First-principles data

Compound	Symmetry	System	Functional	Vacancy-induced change in total magnetic moment [μ_B]
NaSbTe2	R-3m	neutral antimony-site vacancy	r²SCAN+rVV10	0.00
CaScHfN3	P3112	neutral N vacancy	r²SCAN	0.00
alpha-OSn	-	neutral oxygen-site vacancy	r²SCAN+rVV10	0.00
IrNiO6Sr2	Pmn21	neutral oxygen-site vacancy	r²SCAN+U	0.01
InSe5Y3	P21/m	neutral selenium-site vacancy	r²SCAN+rVV10	0.00
AsO5TlZn	Pnnm	neutral zinc-site vacancy	r²SCAN	0.00
FeNi2Rh	P4/mmm	neutral iron-site vacancy	r²SCAN	-2.85
Zr24OsW7N48	Cm	neutral N vacancy	r²SCAN	-1